Calculated properties

## Fe2TeSeS2 (space group Pm), +2% biaxial strain in the (100) plane
MACE-MPA-0 (machine-learned potential) results
volume: 17 Å^3/atom

## IrPtAg2Al4 (space group P4mm)
PBEsol results
electronic DOS in a window of about ±0.2 eV centered on the Fermi energy: 0.298 states/eV per atom

## Ta3Mo5 (space group R32)
TM results
reflectance (589 nm): 64.74 %
optical constant n at 589 nm: 3.640
extinction coefficient k at 589 nm: 4.445
optical constant n at 193 nm: 1.416
extinction coefficient k at 193 nm: 3.091

## Ag3K2CsC6 (space group C2/m)
HSE06 results
remark: doubtful
electron effective mass: 0.75 m_0